## monoclinic PdSnS4 in C2/m, No. 12
r2SCAN+SOC results
valence spin splitting: 0.00 meV
valence spin splitting coefficient α: 0.00 eV Å
conduction spin splitting: 0.00 meV
conduction spin splitting coefficient α: 0.00 eV Å